DFT results

Ni5Sn5Ta4 in I-4; r²SCAN; electrons per atom (filled shells, Ta 5d) 4.0; band centre from the valence band top (filled shells, Ta 5d) -2.23 eV; electrons per atom (filled shells, Ni 3d) 8.8; band centre from the valence band top (filled shells, Ni 3d) -2.36 eV; electrons per atom (filled shells, Sn 5s) 1.4; band centre from the valence band top (filled shells, Sn 5s) -7.66 eV
C3H9Li2NO7S in P-1; r2SCAN+rVV10; electrons per atom (filled shells, C 2p) 2.6; band centre from the valence band top (filled shells, C 2p) -4.63 eV; electrons per atom (filled shells, O 2p) 4.9; band centre from the valence band top (filled shells, O 2p) -2.56 eV; electrons per atom (filled shells, N 2p) 4.0; band centre from the valence band top (filled shells, N 2p) -6.93 eV
Li8CdTl3 in Cm; r²SCAN; electrons per atom (filled shells, Cd 4d) 10; band centre from the Fermi level (filled shells, Cd 4d) -8.94 eV; electrons per atom (filled shells, Tl 6s) 1.5; band centre from the Fermi level (filled shells, Tl 6s) -6.55 eV; electrons per atom (filled shells, Tl 6p) 2.9; band centre from the Fermi level (filled shells, Tl 6p) -1.57 eV
BaBr3Cu in P21/c; r2SCAN+rVV10; electrons per atom (filled shells, Ba 5p) 6.0; band centre from the valence band top (filled shells, Ba 5p) -12.84 eV; electrons per atom (filled shells, Cu 3d) 9.8; band centre from the valence band top (filled shells, Cu 3d) -0.95 eV; electrons per atom (filled shells, Br 4p) 5.7; band centre from the valence band top (filled shells, Br 4p) -3.10 eV
C10H7FN2O2 in P21; r2SCAN+rVV10; electrons per atom (filled shells, C 2p) 2.5; band centre from the valence band top (filled shells, C 2p) -5.29 eV; electrons per atom (filled shells, H 1s) 0.6; band centre from the valence band top (filled shells, H 1s) -6.56 eV; electrons per atom (filled shells, O 2p) 4.6; band centre from the valence band top (filled shells, O 2p) -3.66 eV
Ga4IrY in Pmma; r²SCAN; electrons per atom (filled shells, Ga 4p) 2.1; band centre from the Fermi level (filled shells, Ga 4p) -4.23 eV
BiCa2LuO6 in P21/c; r²SCAN; electrons per atom (filled shells, Bi 6p) 1.1; band centre from the valence band top (filled shells, Bi 6p) -3.77 eV; electrons per atom (filled shells, O 2p) 5.1; band centre from the valence band top (filled shells, O 2p) -1.60 eV
SbTe2Se6 in C2/m; r2SCAN+rVV10; electrons per atom (filled shells, Se 4p) 4.4; band centre from the Fermi level (filled shells, Se 4p) -2.75 eV
Cs3Sn4Zn in Pmmn; r²SCAN; electrons per atom (filled shells, Cs 5p) 6.0; band centre from the Fermi level (filled shells, Cs 5p) -10.53 eV; electrons per atom (filled shells, Zn 3d) 10; band centre from the Fermi level (filled shells, Zn 3d) -7.90 eV; electrons per atom (filled shells, Sn 5s) 1.7; band centre from the Fermi level (filled shells, Sn 5s) -7.15 eV
Ag2Al4Ga5 in C2/m; r²SCAN; electrons per atom (filled shells, Al 3p) 2.0; band centre from the Fermi level (filled shells, Al 3p) -4.37 eV
ericlaxmanite (As2Cu4O9); r2SCAN+U; electrons per atom (filled shells, Cu 3d) 9.2; band centre from the valence band top (filled shells, Cu 3d) -3.10 eV; electrons per atom (filled shells, As 4s) 0.5; band centre from the valence band top (filled shells, As 4s) -9.12 eV; electrons per atom (filled shells, As 4p) 1.2; band centre from the valence band top (filled shells, As 4p) -5.19 eV
CrO6WY in Pna21; r2SCAN+U; electrons per atom (filled shells, Y 4d) 1.1; band centre from the valence band top (filled shells, Y 4d) -3.78 eV; electrons per atom (filled shells, Cr 3d) 4.0; band centre from the valence band top (filled shells, Cr 3d) -2.11 eV; electrons per atom (filled shells, W 5d) 3.0; band centre from the valence band top (filled shells, W 5d) -5.17 eV
ClH8N4P in Pbcn; r2SCAN+rVV10; electrons per atom (filled shells, Cl 3p) 5.7; band centre from the valence band top (filled shells, Cl 3p) -0.80 eV
AsIn2 in P-3m1; r2SCAN+rVV10; electrons per atom (filled shells, In 5s) 1.2; band centre from the Fermi level (filled shells, In 5s) -4.86 eV; electrons per atom (filled shells, In 5p) 1.6; electrons per atom (filled shells, As 4s) 1.6; band centre from the Fermi level (filled shells, As 4s) -10.64 eV; electrons per atom (filled shells, As 4p) 3.7
Ca4InN2Sn in Amm2; r²SCAN; electrons per atom (filled shells, Sn 5p) 3.1; band centre from the Fermi level (filled shells, Sn 5p) -2.07 eV; electrons per atom (filled shells, N 2p) 4.8; band centre from the Fermi level (filled shells, N 2p) -1.37 eV
C3H5N9 in P-1; r2SCAN+rVV10; electrons per atom (filled shells, C 2p) 2.4; band centre from the valence band top (filled shells, C 2p) -6.52 eV; electrons per atom (filled shells, H 1s) 0.5; band centre from the valence band top (filled shells, H 1s) -7.23 eV; electrons per atom (filled shells, N 2p) 3.3; band centre from the valence band top (filled shells, N 2p) -4.92 eV
Cs2Na(NH2)3 in P42/m; r²SCAN; electrons per atom (filled shells, Cs 5p) 6.0; band centre from the valence band top (filled shells, Cs 5p) -8.21 eV; electrons per atom (filled shells, N 2p) 4.5; band centre from the valence band top (filled shells, N 2p) -2.49 eV; electrons per atom (filled shells, H 1s) 0.4; band centre from the valence band top (filled shells, H 1s) -5.68 eV
Ir3Mo in P63/mmc; r²SCAN; electrons per atom (filled shells, Mo 4d) 5.2; band centre from the Fermi level (filled shells, Mo 4d) -3.81 eV; electrons per atom (filled shells, Ir 5d) 7.8; band centre from the Fermi level (filled shells, Ir 5d) -4.12 eV
In5Mg4Pt2 in P2/m; r²SCAN; electrons per atom (filled shells, Pt 5d) 9.3; band centre from the Fermi level (filled shells, Pt 5d) -3.35 eV; electrons per atom (filled shells, In 5s) 1.3; band centre from the Fermi level (filled shells, In 5s) -5.34 eV; electrons per atom (filled shells, In 5p) 2.4; band centre from the Fermi level (filled shells, In 5p) -3.14 eV
ordered Cu3Sn0.5Ge0.5 in P-6m2; r²SCAN; electrons per atom (filled shells, Ge 4s) 1.6; band centre from the Fermi level (filled shells, Ge 4s) -8.85 eV; electrons per atom (filled shells, Ge 4p) 3.4; band centre from the Fermi level (filled shells, Ge 4p) -4.01 eV
LaO6TiV in P3; r²SCAN; electrons per atom (filled shells, La 5d) 1.0; band centre from the valence band top (filled shells, La 5d) -2.59 eV; electrons per atom (filled shells, La 4f) 0.2; band centre from the valence band top (filled shells, La 4f) -1.47 eV; electrons per atom (filled shells, Ti 3d) 2.0; band centre from the valence band top (filled shells, Ti 3d) -2.61 eV
AtClSn in Pnma; r2SCAN+rVV10; electrons per atom (filled shells, Sn 5s) 1.9; band centre from the valence band top (filled shells, Sn 5s) -5.28 eV; electrons per atom (filled shells, Sn 5p) 1.6; electrons per atom (filled shells, At 6p) 5.1; band centre from the valence band top (filled shells, At 6p) -1.47 eV; electrons per atom (filled shells, Cl 3p) 5.4
Au4InPdSr in I-4m2; r²SCAN; electrons per atom (filled shells, Pd 4d) 9.4; band centre from the Fermi level (filled shells, Pd 4d) -2.57 eV; electrons per atom (filled shells, Au 5d) 9.8; band centre from the Fermi level (filled shells, Au 5d) -4.56 eV; electrons per atom (filled shells, In 5s) 1.3; band centre from the Fermi level (filled shells, In 5s) -6.05 eV
Ba3InPd in C2/m; r²SCAN; electrons per atom (filled shells, In 5p) 2.9; band centre from the Fermi level (filled shells, In 5p) -0.82 eV